Computed values

Formula & Case & Theory & Remark & Result \\
\hline
the reaction H2O2* → OOH* + H* on Mo(110) precovered with 10.7 O per nm² & 1.12 nm² cell & harmonic transition-state theory on rev-vdW-DF2 & this method missed its lab check on clean surfaces' barriers; the layer rearranges into a lower form than its reference; a bond is so stretched that an adsorbate may be little more than its pieces; a pose with a barely broken bond is lower; includes a transfer of charge that depends on the cell, and is probably overstated; an adsorbed state may be short-lived; the layer has a lower arrangement that the search missed; only an estimate, as no saddle converged & common logarithm of the rate constant of the back reaction in s⁻¹ per site, at 300 °C and unit coverages -5.4 \\
the reaction CH3CH2CH3* → CH3CHCH3* + H* on Al/Cu-terminated θ-CuAl2(101) & - & harmonic transition-state theory on RPBE//rev-vdW-DF2 & - & common logarithm of the rate constant of the back reaction in s⁻¹ per site, at 300 °C and unit coverages 2.3; common logarithm of the reaction probability per molecule striking the surface from the gas at 300 °C -18.4 \\